DFT results

crystal  case  theory  remark  shortest interfacial N-Ga bond, adsorbate N to substrate Ga [angstrom]  min. d(H···F), H-bond with the adsorbed molecule's N-H as the donor [angstrom]  maximum change in C–N bond length upon adsorption [angstrom]  maximum change in N–H bond length upon adsorption [angstrom]  maximum change in C–H bond length upon adsorption [angstrom]
HNMe2 adsorbed on GaN(0001), with three F for every four top Ga atoms  molecular adsorbate, areal density 0.95 nm⁻²  r2SCAN+rVV10  the slab has an unscreened polarization field; a bond of the surface opens  2.02  2.11  0.040  0.016  -0.012